formula	case	theory	remark	Q_Bader of Ge (ground state) [e]	Ge Bader charge (core-hole state, incl. hole charge) [e]
bare Ge(100) slab with p(2×2) dimer buckling	surface Ge atom (bonded to 3 Ge, and to Mo of the adsorbate; 0.5 Å below the adsorbate-free surface's top heavy atom) beside the adsorbed product of the step MoO2Cl2 → MoO2Cl* + Cl*, coverage 0.78 × 10¹⁴ cm⁻²	r²SCAN on r²SCAN+rVV10 geometries	the product may have lower forms	-0.08	-0.40